| crystal | case | functional | remark | result |
|---|---|---|---|---|
| Ru(0001) (clean surface) | reaction Hf(NMe2)4 → C8H23HfN4* + H* (by C-H scission; Hf(NMe2)4 = tetrakis(dimethylamido)hafnium) at a full inhibitor layer of 2,2,6,6-tetramethyl-3,5-heptanedione (enol) (bound by Hthd → C11H19O2* + ½ H2; 1.9 per nm²), less one molecule per cell,, 1.57 nm² cell, gas at 10 Pa | transition-state theory on rev-vdW-DF2//r2SCAN+rVV10 | not checked against measurements; with estimated vibrations | Ea(from adsorbed state, 250 °C) in the Arrhenius rate law 0.35 eV; log10[k(250 °C)/s⁻¹] for the adsorbed precursor state reacting 9.7; lg(k_rev/s⁻¹), T = 250 °C 9.2; log10 of the reactive uptake coefficient at 250 °C -4.2 |
| bare W(110) | reaction Mo(PhEt)2 → C16H19Mo* + H* (by C-H scission; Mo(PhEt)2 = bis(ethylbenzene)molybdenum) at a full inhibitor layer of acetic acid (bound by AcOH → C2H3O2* + ½ H2; 7.4 per nm²), less one molecule per cell,, 1.48 nm² cell, gas at 10 Pa | transition-state theory on optB88-vdW//r2SCAN+rVV10 | not checked against measurements; an unconfirmed saddle; with estimated vibrations | Ea(from adsorbed state, 250 °C) in the Arrhenius rate law 1.90 eV; log10[k(250 °C)/s⁻¹] for the adsorbed precursor state reacting -6.7; lg(k_rev/s⁻¹), T = 250 °C 8.9; log10 of the reactive uptake coefficient at 250 °C -18.6 |
| amorphous SiO2 with 4.1 OH per nm² | reaction CCTBA → Co2(CO)5(C6H10)* + CO (CCTBA = dicobalt hexacarbonyl tert-butylacetylene), 1.45 nm² cell, gas at 10 Pa | transition-state theory on rev-vdW-DF2//r2SCAN+rVV10 | this method missed its lab check on sticking probabilities; a lower path may exist; one patch of a glass that a learned potential made; the saddle may be that of another motion; the slab has a lower form | Ea(from adsorbed state, 250 °C) in the Arrhenius rate law 1.69 eV; log10[k(250 °C)/s⁻¹] for the adsorbed precursor state reacting -1.1; lg(k_rev/s⁻¹), T = 250 °C 9.2; log10 of the reactive uptake coefficient at 250 °C -13.1 |
| Co(0001) (clean surface) | reaction aniline → NHPh* + H* (by N-H scission), 0.84 nm² cell, gas at 10 Pa | transition-state theory on rev-vdW-DF2//r2SCAN+rVV10 | this method missed its lab check on sticking probabilities | Ea(from adsorbed state, 250 °C) in the Arrhenius rate law 0.64 eV; log10[k(250 °C)/s⁻¹] for the adsorbed precursor state reacting 6.9; lg(k_rev/s⁻¹), T = 250 °C 5.3; log10 of the reactive uptake coefficient at 250 °C 0.0 |
| amorphous HfO2 with 6.7 OH per nm² | reaction HfCl4 → HfCl3* + Cl* at a full inhibitor layer of trimethoxy(propyl)silane (bound by Si(nPr)(OMe)3 + H* → SiC5H13O2* + CH4O; 2.5 per nm²), 1.19 nm² cell, gas at 10 Pa | transition-state theory on rev-vdW-DF2//r2SCAN+rVV10 | not checked against measurements; from a constrained structure, not a true saddle; one patch of a glass that a learned potential made; the top may be a constrained point on the way into the layer; with estimated vibrations | Ea(from adsorbed state, 250 °C) in the Arrhenius rate law 0.70 eV; log10[k(250 °C)/s⁻¹] for the adsorbed precursor state reacting 6.7; log10(forward TOF / s⁻¹) at 250 °C, without the back reaction 0.8 |
| bare TiN(100) | reaction MoCl5 → MoCl4* + Cl* at a full inhibitor layer of pivalic acid (bound by tBuCOOH → C5H9O2* + ½ H2; 3.9 per nm²), 1.78 nm² cell, gas at 10 Pa | transition-state theory on r2SCAN+rVV10 | not checked against measurements; an unconfirmed saddle; each molecule is taken to wait as the bound ion; the adsorbed precursor is ionized, so this holds only at about one per cell; the reference layer relaxed to a lower form; with estimated vibrations | Ea(from adsorbed state, 400 °C) in the Arrhenius rate law 1.48 eV; log10(ν / s⁻¹) of the reaction out of the adsorbed state at 400 °C 10.8; log10[k(400 °C)/s⁻¹] for the adsorbed precursor state reacting -0.3; log10(forward TOF / s⁻¹) at 400 °C, without the back reaction -2.0 |
| bare Cu(111) | reaction Ru(tmm)(CO)3 → Ru(tmm)(CO)2* + CO* (Ru(tmm)(CO)3 = tricarbonyl(trimethylenemethane)ruthenium) at a full inhibitor layer of trichloro(propyl)silane (bound by Si(nPr)Cl3 → SiC3H7Cl2* + Cl*; 2.0 per nm²), less one molecule per cell,, 1.48 nm² cell, gas at 10 Pa | transition-state theory on optB88-vdW//r2SCAN+rVV10 | not checked against measurements; a higher saddle may lie on the way; the inhibitors move aside, over an unknown barrier; with estimated vibrations | Ea(from adsorbed state, 250 °C) in the Arrhenius rate law 0.49 eV; log10[k(250 °C)/s⁻¹] for the adsorbed precursor state reacting 8.4; lg(k_rev/s⁻¹), T = 250 °C 5.0; log10(forward TOF / s⁻¹) at 250 °C, without the back reaction 1.5 |
| amorphous Al2O3 with 7.2×10¹⁴ OH/cm² | reaction O-H* + SiMe3(OMe) → O-SiMe3* + MeOH (SiMe3(OMe) = methoxytrimethylsilane), 1.11 nm² cell, gas at 10 Pa | transition-state theory on HSE06-D3(BJ)//r2SCAN+rVV10 | r2SCAN+rVV10 missed its lab check on sticking probabilities; crowded by its periodic images; one patch of a glass that a learned potential made; the slab has a lower form | Ea(from adsorbed state, 250 °C) in the Arrhenius rate law 1.27 eV; log10[k(250 °C)/s⁻¹] for the adsorbed precursor state reacting 0.5; lg(k_rev/s⁻¹), T = 250 °C 6.5; log10 of the reactive uptake coefficient at 250 °C -8.5 |
| H-terminated 4H-SiC(0001) (one H per surface Si atom) | reaction Si-H* + HfCl4 → Si-Cl* + HfHCl3, 0.98 nm² cell, gas at 10 Pa | transition-state theory on optB88-vdW//r2SCAN+rVV10 | r2SCAN+rVV10 missed its lab check on sticking probabilities; on the hexagonally stacked one of this polytype's two terraces | Ea(from adsorbed state, 250 °C) in the Arrhenius rate law 1.60 eV; log10[k(250 °C)/s⁻¹] for the adsorbed precursor state reacting -3.6; log10 of the reactive uptake coefficient at 250 °C -16.5 |
| Si(100)-(2×1), with one H on each dimer atom | reaction Si-H* + hexyne → Si-(hexyne·H)* (hexyne = 3-hexyne), 1.18 nm² cell, gas at 10 Pa | transition-state theory on rev-vdW-DF2//r2SCAN+rVV10 | this method missed its lab check on sticking probabilities; a higher saddle may lie on the way; an unconfirmed saddle | Ea(from adsorbed state, 250 °C) in the Arrhenius rate law 1.02 eV; log10[k(250 °C)/s⁻¹] for the adsorbed precursor state reacting 1.5; lg(k_rev/s⁻¹), T = 250 °C -11.6; log10 of the reactive uptake coefficient at 250 °C -12.2 |
| a-Si3N4 slab terminated by NH2 (4.3 nm⁻²) and NH (4.3 nm⁻²) | reaction N-H* + HfI4 → N-HfI3* + HI, 1.16 nm² cell, gas at 10 Pa | transition-state theory on r2SCAN+rVV10 | this method missed its lab check on sticking probabilities; includes a surface proton's move; its edge-sharing tetrahedra may be unusually reactive; one patch of a glass that a learned potential made; the slab has a lower form | Ea(from adsorbed state, 250 °C) in the Arrhenius rate law 0.92 eV; log10(ν / s⁻¹) of the reaction out of the adsorbed state at 250 °C 11.8; log10[k(250 °C)/s⁻¹] for the adsorbed precursor state reacting 2.9 |
| amorphous TiO2 with 4.1×10¹⁴ OH/cm² | reaction O-H* + Ru(chd)(CO)3 → O-Ru(CO)3(chd·H)* (Ru(chd)(CO)3 = tricarbonyl(1,3-cyclohexadiene)ruthenium), 1.46 nm² cell, gas at 10 Pa | transition-state theory on r2SCAN+rVV10 | this method missed its lab check on sticking probabilities; one patch of a glass that a learned potential made | Ea(from adsorbed state, 250 °C) in the Arrhenius rate law 0.82 eV; log10(ν / s⁻¹) of the reaction out of the adsorbed state at 250 °C 11.9; log10[k(250 °C)/s⁻¹] for the adsorbed precursor state reacting 4.0; lg(k_rev/s⁻¹), T = 250 °C 5.1; log10(forward TOF / s⁻¹) at 250 °C, without the back reaction -2.1 |